Calculated properties

the reaction Co(tmeda)(C2H4)Cl* → Co(tmeda)Cl* + C2H4* on Al/Co-terminated CoAl(110), tmeda: tetramethylethylenediamine
functional: optB88-vdW//rev-vdW-DF2
remark: the same calculation in rev-vdW-DF2 missed its lab check; a pose with a barely broken bond is lower
reaction barrier measured from the adsorbed reactant: 0.58 eV

COOH* dissociation to CO2* + H* on the IrAl(110) surface exposing both Al and Ir
functional: rev-vdW-DF2
remark: this method missed its lab check
reaction barrier measured from the adsorbed reactant: 0.85 eV